Compound; Symmetry; Theory; Result
rhombohedral Rb2Zn(CO3)2; R-3m; r2SCAN; computed Eg 3.8 eV
Ag2CaO4; I41/a; PBE; net magnetic moment μ 0.0 μ_B/atom
cubic Co21Os2B6; Fm-3m; r2SCAN; mean atomic volume 10 Å³ per atom
rhombohedral RbSrCl3; R-3; HSE06; computed minimum direct band gap 6.64 eV